Computed values

## yttrium fluoride(0001) surface [P-3c1, trigonal]
r²SCAN results
adsorption energy of CO calculated with this run's functional: -0.32 eV
bond length of adsorbed CO: 1.123 Å